Calculated properties

Within RPBE, an isolated Zn adatom on W(110) (remark: the same calculation in r2SCAN+rVV10 missed its lab check on metal adatoms) is found to have an adsorption energy from the free atom (negative if bound) of -1.175 eV. a single Ru adatom on Au(111) under 1.5% of biaxial compression was studied in RPBE (remark: the same calculation in r2SCAN+rVV10 missed its lab check on metal adatoms), where its adsorption energy from the free atom (negative if bound) equals -2.476 eV. an isolated W adatom on 2 ML of pseudomorphic Nb on Ta(110) was studied in RPBE (remark: the same calculation in r2SCAN+rVV10 missed its lab check on metal adatoms; the added element's arrangement is assumed), where its adsorption energy from the free atom (negative if bound) equals -5.532 eV. a single W adatom on Cu(111) with Si in a quarter of its top layer was studied in PBEsol (remark: the same calculation in r2SCAN+rVV10 missed its lab check on metal adatoms; functionals disagree on its spin; the added element's arrangement is assumed), where its adsorption energy from the free atom (negative if bound) equals -4.314 eV.